[DD-r2SCAN] monoclinic ZrO2 (space group P21/c), Ni on Zr's site, net spin 1 μB at charge -1 and 2 μB at charge -2 (remark: such values missed their lab check): 0 K emission peak width (FWHM) for capture of a CBM electron by the -1 charge state = 0.63 eV
[r2SCAN+rVV10] bare silicon (001) surface with a 2×1 reconstruction, band of the rock of GeH2 bonded to two Ge (mixed with the rock of GeH2 bonded to Ge; one mode per cell) at the reacting site after the step Ge2H6(g) → Ge2H5* + H* (at neighbouring atoms of two dimers in one row (bare Si and bare Ge)), in-plane cell area of 2.4 nm² (remark: the product may have lower forms; less sure, as it couples to atoms that were held): proportion of the band due to the named motion = 57 %
[transition-state theory on r2SCAN+rVV10 with RPBE's prefactor] Ni/Fe(100) (single adatom) (remark: this method missed its lab check on barriers): hopping rate per path in the easiest direction at 25 °C = 1.4e-05 s⁻¹, hopping rate per path in the easiest direction at 100 °C = 0.044 s⁻¹, hopping rate per path in the easiest direction at 250 °C = 410 s⁻¹, hopping rate per path in the easiest direction at 400 °C = 64000 s⁻¹
[HSE06 on r2SCAN geometries] amorphous InGaZnO4, O atom (bonded to 1 In and 2 Ga; 3.38 Å from the defect) at an O vacancy (charge +2; the missing O was bonded to 2 Ga and 1 Zn; nearest metals Zn at 2.1 Å, Ga at 2.4 Å, Zn at 2.9 Å, Ga at 2.9 Å and In at 3.1 Å) (remark: such values missed their lab check; a learned potential made the glass): ¹⁷O quadrupolar coupling constant C_Q = 5.74 MHz
[DFT-HSE06] HfZrO4 (HZO) (space group Pc, No. 7), Y replacing Hf adjacent to N replacing O, ordered alloy, lowest-energy configuration for each charge state (remark: not checked against measurements): relaxation volume at charge +3, Fermi level at the top of the valence band = 14.8 Å^3, V_rel (q = +3, EF = CBM) = 20.1 Å^3
[PBEsol on r2SCAN+rVV10 geometries] a shorted capacitor of wurtzite Zn0.67Mg0.33O (0001) between N-ended VN(111) electrodes, 8 cation planes thick, ordered alloy with zigzag chains of the rarer cation, rock-salt VN strained to fit the film, abrupt single-domain model (remark: the same calculation in r2SCAN+rVV10 missed its lab check; an electrode reconstructed; a band edge may be pinned at the Fermi level; includes any change in the interface's bonding): change in electron Schottky barrier height on polarization reversal (P away from minus toward the electrode) = -0.40 eV
[HSE06 on r2SCAN geometries] amorphous In-Ga-Zn oxide (In:Ga:Zn = 3:2:1), O atom (bonded to 1 In, 1 Ga and 1 Zn; 3.78 Å from the defect) at interstitial H (charge -1; as H on metal; nearest metals In at 1.8 Å, Ga at 2.5 Å, Zn at 2.7 Å, In at 3.0 Å and Ga at 3.1 Å) (remark: such values missed their lab check; a learned potential made the glass; usually not the lowest form at this charge; the sign means little, as η is near 1): ¹⁷O quadrupolar coupling constant C_Q = 5.44 MHz
[DFT-r2SCAN] amorphous In-Zn oxide (In:Zn = 5:1), O atom (of a hydroxyl; neighbours In at 2.17 Å (which has 6 O), In at 2.25 Å (6 O), In at 2.25 Å (5 O); H at 0.987 Å; 0.99 Å from the defect) at interstitial H (charge +1; as a hydroxyl; nearest metals In at 2.6 Å, In at 2.7 Å, In at 2.7 Å, In at 2.8 Å and In at 2.8 Å) (remark: such values missed their lab check; a learned potential made the glass): ¹⁷O quadrupolar coupling constant C_Q = -5.08 MHz, asymmetry parameter of the nuclear quadrupole interaction = 0.28
[DFT-r2SCAN] C_O with added H near the a-HfO2/a-InGaZnO4 interface, 1.0 Å deep in a-InGaZnO4, measured from interface 2 (remark: one site in one model; one charge is only metastable; the glass itself may hold the carrier; the passivant doesn't stay bonded at the defect; includes a wider rearrangement of the stack; an unsure charge correction; the same calculation in HSE06 missed its lab check): trap energy ET − EV for the +6/+5 transition, with respect to the a-InGaZnO4 valence band = -0.16 eV, trap energy ET − EV for the +5/-1 transition, with respect to the a-InGaZnO4 valence band = 2.26 eV
[ωB97M-V/SMD//B3LYP-D4] first intermediate species in the mechanism by which HF2⁻ splits the Si–O linkage of Si(OSiH3)F2–OSiH3 (a molecular cluster model of SiO2) in water, 1 further explicit water, etchant at 1 mol/L, associative path; at this point: adduct: WBI of the Si–O bond to the leaving group = 0.65, intrinsic atomic orbital partial charge on the central silicon atom = 2.00 e, IAO charge q(O) of the leaving atom = -1.00 e
[HSE06 on r2SCAN geometries] amorphous In-Ga-Zn oxide (In:Ga:Zn = 10:1:1), O atom (bonded to 3 In and 1 Zn; 3.53 Å from the defect) at an O vacancy holding two H (charge 0; as two H on metals; the missing O was bonded to 2 In and 1 Ga; nearest metals In at 1.8 Å, In at 2.1 Å, Ga at 2.9 Å, In at 3.2 Å and In at 3.5 Å) (remark: such values missed their lab check; a learned potential made the glass): ¹⁷O quadrupolar coupling constant C_Q = -5.08 MHz
[PBEsol on r2SCAN geometries] Pd2Si (space group P-62m), Ta migration by the interstitial mechanism (remark: not checked against measurements): energy barrier for migration parallel to [001] = 2.59 eV, Em (3D), upper bound = 3.59 eV, solution energy at the highest saddle point, relative to bulk Ta = 4.10 eV
[DFT-HSE06] H_i near the SiO2/Si0.5Ge0.5(001) interface, Si0.5Ge0.5 strained to Si, 5.4 Å inside a-SiO2 from interface 1, coordinated by 1 O (q = +1) or 1 Si (q = -1) (remark: one site in one model; one charge is only metastable; its depth differs with its charge; this method missed its lab check; includes rebonding): ΔQ (0/-1) = 8.6 amu^½ Å
[rev-vdW-DF2] atomic O adsorbed on Ru(0001) precovered with 11.8 F per nm², 1.02 nm² cell: shortest O-Ru distance (adsorbate O, surface Ru) = 1.96 Å
[DFT-r2SCAN] antipolar orthorhombic HfO2 (space group Pbca) doped with Y on 12.5% of cation sites and compensating vacancies on 3.12% of O sites, dopants filling successive adjacent cation planes stacked along the polar-phase b axis, fully relaxed Hf28Y4O62 supercell (remark: not checked against measurements): total energy difference with respect to the polar Pca2_1 polymorph = 1.3 meV per formula unit
[r2SCAN ΔSCF] 4H-SiC (space group P63mc), interstitial Au, 4H polytype, charge -1, on the Si site with 4 C at 1.88 to 1.89 Å, atom: C with 3 Si at 1.81 to 1.82 Å and 1 Au at 2.07 Å, 2.1 Å from the defect (remark: such values missed their lab check): C 1s binding energy shift with respect to the corresponding site in the pristine bulk = -1.23 eV, ΔEB(C 1s) relative to the perfect-crystal C site average = -1.25 eV, initial-state C 1s binding-energy shift with respect to the corresponding site in the pristine crystal = -1.06 eV, final-state term of the C 1s CLS (referenced to the equivalent site in the defect-free bulk) = -0.17 eV